| Compound | Case | Functional | Remark | ¹⁷O quadrupolar coupling constant C_Q [MHz] |
|---|---|---|---|---|
| a-InGaZnO4 (cooling rate 3 K/ps) | O atom (bonded to 3 In; 3.10 Å from the defect) at an O vacancy holding one H (charge -1; as H on metal; the missing O was bonded to 1 In and 2 Ga; nearest metals Ga at 1.6 Å, In at 1.6 Å, Ga at 2.2 Å, In at 3.1 Å and Ga at 3.6 Å) | HSE06 on r2SCAN geometries | such values missed their lab check; a learned potential made the glass; metals trap two of the electrons, and in HSE06 such forms are almost never as stable as charge +1 | 5.12 |